Relaxed structures from a DFT study of the recoil ejection of Cl from the surface of a rearranged form of bare β-Ga2O3(010), then modified (O replaced by 2 Cl: 2.9 per nm²)

They can include metastable forms, forms that only their symmetry keeps from distorting, and reference structures, such as a clean host or a free molecule. Many lattices were held, and may come from another functional. Learned potentials proposed many of the starting structures, and made any amorphous part.

A slab (8 Cl, 48 Ga and 68 O atoms), relaxed in r2SCAN with the first 40 atoms held:
124
Lattice="11.595 0 0 -2.9132 11.8541 0 0 0 24.6" pbc="T T F"
O 1.456 0.069 2.014
O 7.253 0.069 2.014
O 1.499 3.641 2.036
O 7.296 3.641 2.036
O 4.134 3.983 2
O 9.931 3.983 2
O -1.263 7.878 2
O 4.535 7.878 2
O 1.372 8.219 2.036
O 7.17 8.219 2.036
O 1.416 11.791 2.014
O 7.213 11.791 2.014
Ga 1.415 1.8 2.404
Ga 7.213 1.8 2.404
Ga -0.049 4.481 2.366
Ga 5.748 4.481 2.366
Ga 2.92 7.38 2.366
Ga 8.718 7.38 2.366
Ga 1.456 10.06 2.404
Ga 7.253 10.06 2.404
Ga 4.34 0.983 3.488
Ga 10.137 0.983 3.488
Ga 3.006 4.064 3.471
Ga 8.803 4.064 3.471
Ga -0.135 7.796 3.471
Ga 5.663 7.796 3.471
Ga -1.469 10.877 3.488
Ga 4.329 10.877 3.488
O 0.099 5.854 3.574
O 5.896 5.854 3.574
O 2.772 6.006 3.574
O 8.57 6.006 3.574
O 0.068 2.008 3.723
O 5.866 2.008 3.723
O 2.818 2.07 3.684
O 8.616 2.07 3.684
O 0.053 9.79 3.684
O 5.85 9.79 3.684
O 2.803 9.852 3.723
O 8.6 9.852 3.723
O -1.331 7.772 5.049
O 1.488 0.002 5.119
O 4.304 0.026 5.107
O 10.117 0.023 5.133
O 7.356 3.897 5.131
O 9.916 4.146 5.15
O 4.48 7.751 5.076
O 1.306 7.963 5.139
O 7.096 7.951 5.098
O 4.37 11.833 5.127
Ga 7.172 1.912 5.222
O 1.546 3.893 5.152
O 4.109 4.125 5.155
Ga -0.015 4.9 5.19
Ga 5.779 4.881 5.178
Ga 2.861 6.902 5.224
Ga 8.644 6.906 5.208
Ga 1.544 9.966 5.179
Ga 7.326 9.955 5.173
Ga 1.323 1.927 5.261
Ga -0.152 7.836 6.518
Ga 4.334 1.086 6.621
O 8.586 2.072 6.628
Ga 5.664 7.79 6.571
O 0.111 9.803 6.604
O 5.895 9.771 6.575
O 2.795 9.857 6.643
O 8.595 9.853 6.649
Ga 10.109 1.008 6.723
O 5.946 1.93 6.708
O 0.09 1.96 6.746
O 2.767 2.088 6.692
Ga 8.758 4.054 6.739
O 5.831 5.897 6.7
O 0.07 5.954 6.7
Ga 4.351 10.841 6.7
Ga -1.466 10.865 6.672
Ga 2.967 4.062 6.766
O 2.857 5.998 6.838
O 8.685 6.002 6.821
O 7.147 7.959 8.022
Ga 7.272 9.944 7.987
Ga 1.518 9.973 8.014
O 7.358 3.829 8.141
O -1.232 8.023 8.108
O 1.425 11.84 8.103
O 1.431 0.024 8.212
Ga 7.166 1.87 8.192
O 1.544 3.884 8.165
Ga 5.896 4.895 8.246
O 4.503 7.991 8.198
O 7.184 11.785 8.219
Ga 1.267 1.993 8.269
O 4.284 3.961 8.289
O 10.017 4.107 8.295
Ga 0.057 4.953 8.257
Ga 8.773 7.107 8.302
O 1.439 8.097 8.313
O 4.381 11.747 8.283
Ga 2.955 7.029 8.374
Ga 0.011 11.817 9.319
O 8.568 1.759 9.427
Ga 5.864 8.01 9.538
Ga -0.054 8.117 9.577
O 6.355 9.794 9.611
O 0.364 10.031 9.614
Ga 5.786 11.708 9.624
O 2.677 1.745 9.688
O 0.098 6.125 9.696
O 5.846 6.08 9.686
Ga 3.976 3.034 9.91
Ga 9.511 3.214 9.87
O 2.878 6.298 10.089
Cl 5.776 1.764 10.233
Cl -0.073 2.193 10.275
Cl 8.783 7.289 10.494
Ga 4.501 5.776 10.946
Ga 1.313 5.952 11.067
O 4.109 4.108 11.355
Cl 8.986 4.206 11.669
Cl 0.658 8.037 11.799
Cl 5.403 11.635 11.762
Cl 5.012 7.761 11.857
Cl 1.264 4.637 12.695
